{"formula": "C18H22N8O2S2", "sg": "P-1", "xc": "r2SCAN+rVV10", "computed least direct gap [eV]": 3.49}
{"formula": "tetragonal Ba₂Au₃In₄Bi", "sg": "P-4m2, no. 115", "xc": "r2SCAN", "field gradient Vzz (Ba) [×10²¹ V/m²]": -4.05, "field gradient's asymmetry (Ba)": 0.56, "quadrupole coupling size (Ba) [MHz]": 23.1, "highest NQR line (Ba) [MHz]": 12.1, "field gradient Vzz (Bi) [×10²¹ V/m²]": -42.8, "field gradient's asymmetry (Bi)": 0.00}